Simulation summary

MnAl2 (space group Immm) by DFT (r2SCAN) -> average energy of a set of vacancies 1.77 eV
Sc2Rh3Ga (space group R-3m) by DFT (r2SCAN) -> average energy of a set of vacancies 1.64 eV
Ti2TaSi6 (space group C222) by DFT (r2SCAN) -> average energy of a set of vacancies 2.84 eV
Ni7Si3 (space group C2/m) by DFT (r2SCAN) -> average energy of a set of vacancies 0.93 eV
MnNi4Ga3 (space group R-3m) by DFT (r2SCAN) -> average energy of a set of vacancies 0.30 eV
Ca2Rh (space group Fm-3m) by r2SCAN+rVV10 -> average energy of a set of vacancies 0.96 eV
Gd2CoGe2 (space group C2/m) by DFT (r2SCAN) -> average energy of a set of vacancies 1.84 eV
Au3Bi5Sb (space group P31m) by DFT (r2SCAN) -> average energy of a set of vacancies 0.80 eV
Sr2Zn5Ga3 (space group P4mm) by DFT (r2SCAN) -> average energy of a set of vacancies 1.31 eV
FeCoNi2 (space group P4/mmm) by DFT (r2SCAN) -> average energy of a set of vacancies 1.95 eV
La3Cu4 (space group Immm) by DFT (r2SCAN) -> average energy of a set of vacancies 1.19 eV
Fe3Co3Sn2 (space group Pmmm) by DFT (r2SCAN) -> average energy of a set of vacancies 0.36 eV